We ran r2SCAN+rVV10 on a surface W atom (bonded to H and 10 W, and to S of the adsorbate; 0.1 Å above the adsorbate-free surface's top heavy atom) beside the adsorbed product of the step EtSH → SEt* + H* (EtSH dissociates at a bond to H) on bare W(110) slab (surface coverage 0.88 nm⁻²) (remark: the product may have lower forms) and found that its bond length W-H is 2.00 Å, its shortest bond length W-W is 2.74 Å, its longest bond length W-W is 3.22 Å and its bond length W-S (to the adsorbate) is 2.42 Å.